Simulation summary

At the r2SCAN with HSE06 band edges level, a P monovacancy in chalcopyrite MgSnP2 shows a number of unpaired electrons in the +1 charge state of 0.00, a number of unpaired electrons in the 0 charge state of 1 and a number of unpaired electrons in the -1 charge state of 0.00.
According to r2SCAN+rVV10 with HSE06 band edges, a Cd monovacancy in tetragonal ordered Cd0.5Zn0.5Se (space group I-42d, #122) (remark: further charges may be stable) has a number of unpaired electrons in the +2 charge state of 0.00, a number of unpaired electrons in the -1 charge state of 1 and a number of unpaired electrons in the -2 charge state of 0.00.